When Na on Ga's site in Ga3AlP4 (P-43m) (an ordered alloy, with the pure elements as reservoirs) is calculated with r2SCAN with HSE06 band edges (remark: not checked against measurements), the formation energy with Fermi level in mid gap is 2.46 eV and the most stable charge with Fermi level in mid gap is -2 e.
When Br_Se in rhombohedral bismuth selenide (R-3m) (at the 6c position, 3 × Bi at ⟨d⟩ = 2.85 Å, Δμ = 0 for every species exchanged, relative to its elemental phase) is calculated with HSE06 (remark: not checked against measurements), the formation energy with Fermi level in mid gap is -0.59 eV, the most stable charge with Fermi level in mid gap is 1 e and the formation energy with Fermi level at valence band top (charge +1) is -1.01 eV.
We ran r2SCAN with HSE06 band edges on Li_i in wurtzite indium nitride (P63mc) (μ_i = μ_i(pure element) for every species) (remark: an unsure finite-size correction; a lower state may be missing; not checked against measurements) and found that its formation energy with Fermi level in mid gap is -1.34 eV and its most stable charge with Fermi level in mid gap is 1 e.
We ran rev-vdW-DF2 with HSE06 band edges on Sb_Ba in rhombohedral barium titanate (μ_i = μ_i(pure element) for every species) (remark: not checked against measurements) and found that its formation energy with Fermi level in mid gap is 4.39 eV and its most stable charge with Fermi level in mid gap is 1 e.
We ran r2SCAN+rVV10 with HSE06 band edges on Ba_Cd in sphalerite-type cadmium telluride (μ_i = μ_i(pure element) for every species) (remark: not converged with the cell's size; not checked against measurements) and found that its formation energy with Fermi level in mid gap is -1.71 eV and its most stable charge with Fermi level in mid gap is 0.00 e.
We ran rev-vdW-DF2 with HSE06 band edges on Pd_Al in InAl7N8 (Cm) (ordered-alloy cell, site 2a, N coordination number 4, mean distance to these N atoms 1.91 Å, with elemental reference states as the atomic chemical potentials) (remark: not checked against measurements) and found that its formation energy with Fermi level in mid gap is 7.05 eV and its most stable charge with Fermi level in mid gap is 0.00 e.
We ran HSE06 on Mn_Zn in zinc blende ZnTe (μ_i = μ_i(pure element) for every species) (remark: a hybrid suits this metal reservoir poorly; not checked against measurements) and found that its formation energy with Fermi level in mid gap is -0.61 eV, its most stable charge with Fermi level in mid gap is 0.00 e and its formation energy with Fermi level at valence band top (charge 0) is -0.61 eV.
When Ag_Zn in MgZn3Se4 (P-43m) (ordered compound, μ_i set to the pure elements) is calculated with HSE06 (remark: not checked against measurements), the formation energy with Fermi level in mid gap is 1.81 eV, the most stable charge with Fermi level in mid gap is -1 e, the formation energy with Fermi level at valence band top (charge +1) is 2.42 eV, the formation energy with Fermi level at valence band top (charge 0) is 2.59 eV and the formation energy with Fermi level at valence band top (charge -1) is 3.13 eV.
When C_O in ferroelectric strontium bismuth tantalate (Wyckoff 8b, 1 × Ta at ⟨d⟩ = 1.89 Å, all Δμ = 0 relative to the elements) is calculated with HSE06 (remark: an unsure finite-size correction; a lower state may be missing; not checked against measurements), the formation energy with Fermi level in mid gap is -1.06 eV, the most stable charge with Fermi level in mid gap is 6 e and the formation energy with Fermi level at valence band top (charge +6) is -12.33 eV.
When Cl_Sb in Al8SbAs7 (F-43m) (ordered compound, μ_i set to the pure elements) is calculated with rev-vdW-DF2 with HSE06 band edges (remark: not checked against measurements), the formation energy with Fermi level in mid gap is -0.50 eV and the most stable charge with Fermi level in mid gap is 2 e.
We ran rev-vdW-DF2 with HSE06 band edges on a substitutional vanadium impurity at the germanium site in Ge4Se3S (P-1) (ordered alloy, Wyckoff site 2i with 1 S and 2 Se neighbors at an average distance of 2.53 Å, chemical potentials of the pure elements) (remark: not checked against measurements) and found that its formation energy with Fermi level in mid gap is 0.26 eV and its most stable charge with Fermi level in mid gap is 0.00 e.
We ran r2SCAN with HSE06 band edges on P_S in Zn4SeS3 (P-43m) (ordered compound, μ_i set to the pure elements) (remark: not checked against measurements) and found that its formation energy with Fermi level in mid gap is 1.91 eV and its most stable charge with Fermi level in mid gap is -1 e.
When Au_i in CdI2-type hafnium disulfide (μ_i = μ_i(pure element) for every species) is calculated with r2SCAN+rVV10 with HSE06 band edges (remark: a lower state may be missing; not checked against measurements), the formation energy with Fermi level in mid gap is 0.98 eV and the most stable charge with Fermi level in mid gap is 1 e.
When As_Ga in GaAlSb2 (P-4m2) (ordered compound, μ_i set to the pure elements) is calculated with r2SCAN+rVV10 with HSE06 band edges (remark: not checked against measurements), the formation energy with Fermi level in mid gap is 1.68 eV and the most stable charge with Fermi level in mid gap is 0.00 e.
When Mn on Al's site in zinc-blende AlP (F-43m) (with the pure elements as reservoirs) is calculated with rev-vdW-DF2 with HSE06 band edges (remark: not checked against measurements), the formation energy with Fermi level in mid gap is 1.94 eV and the most stable charge with Fermi level in mid gap is -1 e.
When Mn_Nb in ferroelectric lithium niobate (R3c) (μ_i = μ_i(pure element) for every species) is calculated with rev-vdW-DF2 with HSE06 band edges (remark: not checked against measurements), the formation energy with Fermi level in mid gap is 4.77 eV and the most stable charge with Fermi level in mid gap is -1 e.
When Mn_i in Bi3SbTe6 (R-3m) (ordered compound, μ_i set to the pure elements) is calculated with rev-vdW-DF2 with HSE06 band edges (remark: a lower state may be missing; not checked against measurements), the formation energy with Fermi level in mid gap is 0.49 eV and the most stable charge with Fermi level in mid gap is 2 e.
When Si_Pb in B1 lead sulfide (μ_i = μ_i(pure element) for every species) is calculated with rev-vdW-DF2 with HSE06 band edges (remark: not checked against measurements), the formation energy with Fermi level in mid gap is 1.01 eV and the most stable charge with Fermi level in mid gap is 2 e.
When interstitial Pt in wurtzite CdS (P63mc) (with the pure elements as reservoirs) is calculated with HSE06 (remark: a lower state may be missing; a hybrid suits this metal reservoir poorly; not checked against measurements), the formation energy with Fermi level in mid gap is 1.68 eV, the most stable charge with Fermi level in mid gap is 0.00 e, the formation energy with Fermi level at valence band top (charge +2) is 0.17 eV, the formation energy with Fermi level at valence band top (charge +1) is 0.83 eV and the formation energy with Fermi level at valence band top (charge 0) is 1.68 eV.
When Ru_i in cubic scandium oxide (Ia-3) (μ_i = μ_i(pure element) for every species) is calculated with HSE06 (remark: a lower state may be missing; a hybrid suits this metal reservoir poorly; not checked against measurements), the formation energy with Fermi level in mid gap is 2.92 eV, the most stable charge with Fermi level in mid gap is 2 e, the formation energy with Fermi level at valence band top (charge +4) is -4.83 eV, the formation energy with Fermi level at valence band top (charge +3) is -4.30 eV, the formation energy with Fermi level at valence band top (charge +2) is -2.79 eV and the formation energy with Fermi level at valence band top (charge +1) is 1.25 eV.
We ran r2SCAN with HSE06 band edges on Er_Mg in magnesium aluminate spinel (Fd-3m) (μ_i = μ_i(pure element) for every species) (remark: the guest's 4f shell is frozen; not checked against measurements) and found that its formation energy with Fermi level in mid gap is -0.52 eV and its most stable charge with Fermi level in mid gap is 1 e.
When S_Sb in Al4Sb3As (P-43m) (ordered compound, μ_i set to the pure elements) is calculated with r2SCAN+rVV10 with HSE06 band edges (remark: not checked against measurements), the formation energy with Fermi level in mid gap is -0.85 eV and the most stable charge with Fermi level in mid gap is 1 e.
When N_O in MgZnO2 (Pmc21) (ordered alloy structure, 2a position with a local environment of 2 Mg and 2 Zn at distances averaging 1.98 Å, each μ fixed at its elemental reference value) is calculated with r2SCAN with HSE06 band edges (remark: not checked against measurements), the formation energy with Fermi level in mid gap is 5.31 eV and the most stable charge with Fermi level in mid gap is 0.00 e.
When Ti_In in InAlP2 (P-4m2) (μ_i = μ_i(pure element) for every species) is calculated with HSE06 (remark: a hybrid suits this metal reservoir poorly; not checked against measurements), the formation energy with Fermi level in mid gap is -0.39 eV, the most stable charge with Fermi level in mid gap is 0.00 e, the formation energy with Fermi level at valence band top (charge +1) is -1.01 eV, the formation energy with Fermi level at valence band top (charge 0) is -0.39 eV and the formation energy with Fermi level at valence band top (charge -1) is 1.41 eV.